1. CSi (P6_3mc), P substituting for Si at an a-type threading edge dislocation (TED), 4H polytype, b = 1/3⟨11-20⟩, line direction [0001], slip plane (1-100), lowest-energy core found, defect spacing 10.1 Å along the line: r2SCAN (remark: this method missed its lab check in Si; may not be converged with the cell's size; a better reconstructed core would probably bind less) defect–dislocation binding energy at midgap EF, q = 0 at the core and q = +1 in the bulk, positive for attraction 1.39 eV, defect–dislocation binding energy for q = +1, positive for attraction 1.08 eV